DFT results

[MACE-MPA-0 (machine-learned potential)] SnSi3 (space group P-4m2), neutral Si vacancy (next to 2 Si and 2 Sn), 32-atom cell, Si-rich: ΔEf = 1.37 eV
[LDA] H2FeSO5 (space group C2/c), Cl substituting for O (4-fold site), 1 in 20: ΔE_sub = 3.91 eV